{"formula": "zinc arsenate (Zn₃(AsO₄)₂)", "sg": "P2₁/c, no. 14", "xc": "r²SCAN", "electron effective mass at 8° from [101̄] [m₀]": 0.32, "electron effective mass at 20° from [101] [m₀]": 0.33, "electron mass parallel to the b-axis [m₀]": 0.36}